Computed values

Within DFT (LDA), a nanosheet of Hf2TaS5Te [Cm] (1L) is found to have a density of states N(E) averaged over approximately EF ± 0.2 eV of 0.368 states/eV per atom.